First-principles data

1. Y2Pt3 (C2/m): r2SCAN formation enthalpy -1.27 eV/atom
2. tetragonal zirconium rhodium platinum boride (Zr2Rh4Pt2B) (I4/mmm, No. 139): r2SCAN avg. Bader charge (Zr) 1.86 e, avg. Bader charge (Rh) -0.53 e, avg. Bader charge (Pt) -0.94 e, avg. Bader charge (B) 0.29 e
3. monoclinic magnesium zirconium tantalum nitride (Mg2Zr3TaN6) (C2/m, No. 12): r2SCAN N_4d(EF) of Zr in states/(eV·Zr atom) 0.56, N_5d(EF) of Ta in states/(eV·Ta atom) 0.77, N_2p(EF) of N in states/(eV·N atom) 0.12
4. tetragonal LaPd4Ag2 intermetallic (I4/mmm, No. 139): r2SCAN perceptual lightness L* 76, a* (CIELAB colour) 1, CIELAB b* 1, colour coordinate C* (CIELAB) 1
5. monoclinic Na2PtCl2F4 (C2/m, No. 12): r2SCAN shifted to the HSE06 gap b-axis refractive index at 589 nm 1.58, RI at 589 nm (vibration direction 29° from a) 1.59, principal index of refraction at λ = 589 nm with vibration direction 50° from c 1.89
6. PaAs2 (P4/nmm): r2SCAN product of resistivity and electron mean free path along the least favourable axis 77.8 ×10⁻¹⁶ Ω m²
7. Rh2TiGe (I4/mmm): r2SCAN product of resistivity and electron mean free path along the least favourable axis 51.3 ×10⁻¹⁶ Ω m²
8. gadolinite-(Y) (Y2Be2FeSi2O10): r2SCAN+U electron effective mass at 19° from the c axis 13 m₀, electron effective mass m* along a direction tilted 19° from the reciprocal axis a* 24 m₀, electron effective mass along b 35 m₀
9. Rh2AuZn9 (P4/mmm): r2SCAN avg. Bader vol. (Rh) 17.5 Å³, avg. Bader vol. (Au) 20.6 Å³, avg. Bader vol. (Zn) 12.4 Å³
10. tetragonal manganese gallium sulfide (MnGa2S4) (I-42m, No. 121): r2SCAN shifted to the HSE06 gap theoretical onset–gap separation (E_onset − E_gap) 0.18 eV, threshold energy for direct absorption of 10 per micrometer 4.11 eV, direct contribution to the absorption coefficient at 589 nm 0.00 per μm, ideal PCE at 0.5 μm absorber thickness (direct transitions only) 6.6 %
11. tetragonal titanium platinum germanide (Ti2Pt9Ge) (P4/mmm, No. 123): r2SCAN formation enthalpy -0.69 eV/atom
12. tetragonal Mn2RuRh9 intermetallic (P4/mmm, No. 123): r2SCAN largest on-site spin moment (sphere-integrated) 3.74 μB
13. BaLa2Sb2 (P4/mbm): r2SCAN+rVV10 centroid of the occupied Sb 5s PDOS (EF = 0) -9.09 eV, occupation n_5p per Sb atom 3.9, centroid of the occupied Sb 5p PDOS (EF = 0) -2.35 eV
14. tetragonal BaAgAl6 intermetallic (P4/mmm, No. 123): r2SCAN interband imaginary permittivity ε″ at 0.5 eV 56, interband imaginary permittivity ε″ at 0.75 eV 32, interband imaginary permittivity ε″ at 1 eV 24, interband imaginary permittivity ε″ at 1.25 eV 25, interband imaginary permittivity ε″ at 1.5 eV 19, interband imaginary permittivity ε″ at 2 eV 26
15. Au4InGeSb2 (Fmmm): r2SCAN N_5p(EF) of Sb in states/(eV·Sb atom) 0.65
16. trigonal Ba6N3H2I (P-3m1, No. 164): HSE06 theoretical band gap Eg 1.96 eV